Calculated properties

## Dy2O2IBr in P4mm
r2SCAN+rVV10 results
cell volume per atom: 21.8 Å³/atom

## orthorhombic CdInSbTe in Pca2₁, temperature: 300
r2SCAN+rVV10 results
largest eigenvalue of κ_lat (r2SCAN, phonon BTE, T = 300 K): 3.94 W/(m K)
mean κ_lat at room temperature with no phonon–isotope scattering (r2SCAN phonon BTE): 3.62 W/(m K)
proportion of heat-carrying phonon scattering due to four-phonon interactions in an r2SCAN BTE calculation at room temperature: 22.0 %
κ-weighted median phonon MFP (r2SCAN, BTE, 300 K): 134.7 nm
lattice thermal conductivity along the a axis at room temperature from the Boltzmann transport equation with r2SCAN: 3.44 W/(m K)
lattice thermal conductivity along the b axis at room temperature (BTE, r2SCAN): 3.43 W/(m K)

## monoclinic LaYO₂(O₂) in Cm
r2SCAN meta-GGA results
ρ_calc: 5.69 g/cc
E_hull (compound itself excluded from the hull): 30 meV per atom

## hexagonal SrPd₆Sn₄ in P-6m2
Meep, on r2SCAN+rVV10 results
wire-grid polarizer extinction ratio at 365 nm: 20.3 dB
TM transmittance of the wire-grid polarizer at 365 nm: 64 %

## tetragonal K₂Zn₆O₇(110) surface in P4₂/mnm
r2SCAN meta-GGA results
γ_surf: 0.83 J/m^2

## LaAg3S3 in R-3
strained cells' stresses (r2SCAN) results
AMSET input longitudinal modulus: 87 GPa

## tetragonal ZnBe₃Te₄ in I-42m, temperature: 300
Boltzmann equation in r2SCAN+rVV10 results
κl,avg (300 K, phonon BTE, r2SCAN): 22.92 W/(m K)
smallest principal value of the lattice thermal conductivity tensor at room temperature from the Boltzmann transport equation with r²SCAN: 21.24 W/(m K)
anisotropy factor κ_lat(max)/κ_lat(min) at room temperature from the BTE with the r2SCAN meta-GGA: 1.12
mean phonon Γ/ω (r2SCAN+vdW, 300 K): 0.4 %

## CeCdV2O8 in I-4m2
r2SCAN+U results
Γ_4ph/Γ_total of heat-carrying phonons at room temperature (r2SCAN+U, BTE): 17.0 %

## CsGaS2-mC16 in C2/c
r2SCAN meta-GGA results
remark: without LO-TO splitting
highest-frequency Γ mode without LO–TO splitting: 390 cm^-1

## tetragonal Hf₄N₅(100) surface in I4/m
r2SCAN meta-GGA results
γ_surf: 1.70 J/m^2

## monoclinic cadmium tetraphosphide in P2₁/c
HSE06 hybrid DFT results
phonon thermal conductivity in the direction of highest conductivity at room temperature from HSE06 Boltzmann transport calculations: 1.44 W/(m K)

## orthorhombic Pr₂Co₂GaC in Immm
Meep, on r2SCAN results
image contrast of the mask's dense lines: 94.3 %
mask ΔBF between two pitches: 9.5 nm

## tetragonal Mn₄RuAl₅ in P4/m
r2SCAN meta-GGA results
largest atom-resolved magnetic moment: 3.28 μB
saturation magnetic polarisation Js: 0.00 T
absolute spin polarisation at the Fermi level: 0.00 %
energy by which FM order is favored over the best competing order: -20 meV per magnetic atom

## tetragonal SrIr₄Ge₂ in P4₂/mnm
r2SCAN meta-GGA results
calculated bandgap energy: 0.00 eV

## trigonal selenium in P3₁21
r2SCAN meta-GGA results
bulk modulus B: 14 GPa
experiment: bulk modulus = 9.27 GPa (hexagonal, piston displacement)

## Mg2HfO4 in C2/m
r2SCAN meta-GGA results
lattice thermal conductivity along the a axis at room temperature from the Boltzmann transport equation with r2SCAN: 9.52 W/(m K)
lattice thermal conductivity along the b axis at room temperature (BTE, r2SCAN): 17.30 W/(m K)
c-axis κ_lat at room temperature from first-principles Boltzmann transport (r²SCAN): 12.38 W/(m K)
κ-weighted median phonon MFP (r2SCAN, BTE, 300 K): 107.6 nm
mean κ_lat at room temperature with no phonon–isotope scattering (r2SCAN phonon BTE): 13.56 W/(m K)
proportion of heat-carrying phonon scattering due to four-phonon interactions in an r2SCAN BTE calculation at room temperature: 9.3 %

## rhombohedral Bi₂SnTe₄ in R-3m
HSE06 hybrid DFT results
remark: without spin-orbit coupling
calculated bandgap energy: 0.66 eV

## monoclinic SrPd₂Bi₂ in P2₁/m
r2SCAN+rVV10 results
total magnetic moment per atom: 0.00 μ_B/atom

## tetragonal AgIn₅Se₈ in P-42m, temperature: 300
HSE06 hybrid DFT results
phonon thermal conductivity in the direction of highest conductivity at room temperature from HSE06 Boltzmann transport calculations: 3.06 W/(m K)
Tr(κL)/3 of the isotope-pure crystal at room temperature from the phonon Boltzmann equation with HSE06: 2.55 W/(m K)
fractional four-phonon scattering rate Γ4/Γ_tot of heat-carrying phonons at room temperature from the HSE06 Boltzmann transport equation (BTE): 19.4 %
mean free path above which phonons carry half of the heat at room temperature (Boltzmann transport, HSE06): 65.2 nm
lattice thermal conductivity κa at room temperature (Boltzmann transport, HSE06 hybrid functional): 3.06 W/(m K)
κL along b at room temperature (BTE, HSE06): 3.06 W/(m K)

## InSn2S4 in C2/m
r2SCAN+rVV10 results
bulk modulus B: 36 GPa

## SrLaZnRuO6 in F-43m
HSE06 hybrid DFT results
calculated bandgap energy: 2.40 eV

## Y9Sc2Ga3S21 in R3
HSE06 hybrid DFT results
cell volume per atom: 21.4 Å³/atom

## tetragonal MnAl₃ in I4/mmm
revTPSS results
cell volume per atom: 13.8 Å³/atom

## BaCeN2 in P63/mmc
r2SCAN meta-GGA results
modulus of elasticity in shear: 44 GPa
elastic modulus: 116 GPa

## antifluorite beryllium carbide
AMSET without the carriers' screening of phonons (r2SCAN's bands fitted to HSE06's, with spin-orbit coupling) results
ratio of POP to total scattering rate for electrons in the pristine crystal at room temperature: 70 %
n-type power factor anisotropy at room temperature (AMSET, best-axis peak over worst-axis value at the same doping): 1.0
maximum n-type power factor along the best axis at room temperature (AMSET): 34.9 μW/(cm K²)
electrical conductivity at an electron concentration of 10¹⁹ cm⁻³ and 300 K (AMSET): 627 S/cm
μn from AMSET at room temperature and 10¹⁹ electrons/cm³: 391 cm² V⁻¹ s⁻¹

## Zr2NiSi in P21/m, (100) surface, no spin
r2SCAN meta-GGA results
γ_surf: 1.53 J/m^2

## In7Te10 in R32
Boltzmann equation in r2SCAN+rVV10 results
r2SCAN BTE coherent share of κ_lat at room temperature: 15.88 %
anisotropy factor κ_lat(max)/κ_lat(min) at room temperature from the BTE with the r2SCAN meta-GGA: 1.34
smallest principal value of the lattice thermal conductivity tensor at room temperature from the Boltzmann transport equation with r²SCAN: 0.51 W/(m K)
average frequency-normalised phonon linewidth at room temperature (Boltzmann transport, r2SCAN): 2.20 %
direction-averaged lattice thermal conductivity κL at room temperature from dispersion-corrected r2SCAN: 0.568 W/(m K)

## Sr2PtZn3 in Fmmm
r2SCAN meta-GGA results
middle principal plasma frequency normalised by the highest: 1
solar absorptivity of a planar surface: 32 %
visible light transmission (VLT) at 10 nm film thickness: 48 %
quasi-static Q_LSPR (−ε1/ε2) at 633 nm: 1.19
reflectance at 633 nm: 60 %
polarization-dependent reflectance difference (633 nm): 52 points

## In2CTe in I-42d
r2SCAN meta-GGA results
largest eigenvalue of κ_lat (r2SCAN, phonon BTE, T = 300 K): 7.54 W/(m K)

## rhombohedral RbBiTe₂ in R-3m
r2SCAN's bands fitted to HSE06's (with spin-orbit coupling) results
Eg of the adopted band structure in HSE06 with spin-orbit interaction: 0.79 eV

## Hf4BN3 in Pm-3m
r2SCAN meta-GGA results
total magnetic moment per atom: 0.00 μ_B/atom

## perovskite cadmium metastannate
r2SCAN meta-GGA results
ρ_calc: 7.65 g/cc
E_hull (compound itself excluded from the hull): 9 meV per atom
atomisation energy per atom: 4.21 eV/atom
experiment: density = 7.615 g/cm³ (perovskite type, X-ray cell volume)